DFT results

formula  space group  case  functional  remark  surface energy [J/m2]
SrYSe2F  P4/nmm  (100) surface, 6.1 Å film  PET-MAD-S 1.6+D3(BJ) (machine-learned potential)  -  1.01
cubic TaW₂Mo (110)  F4̄3m  6.7 Å thin film  r²SCAN  -  3.38
orthorhombic Sr₂PdAuIn₄ (010)  Amm2  4.6 Å thin film  GGA-PBEsol  -  0.88
trigonal Ca₆Sn₂O (101̄0)  P3̄m1  11.9 Å thin film  HISS  doubtful: it includes the strain energy of another functional's geometry  0.83
tetragonal VSnO₄ (100)  I4₁md  9.8 Å thin film  HSE03  doubtful: it includes the strain energy of another functional's geometry  0.76
tetragonal IrCuZnGa (100)  I4̄m2  7.6 Å thin film  TM  doubtful: it includes the strain energy of another functional's geometry  2.01
MgNi4P2  R-3m  (11-20) surface, 5.6 Å film  PET-OMat-S (machine-learned potential)  -  1.29
cubic FrRbMnF₆ (110)  F4̄3m  6.3 Å thin film  r²SCAN  -  0.14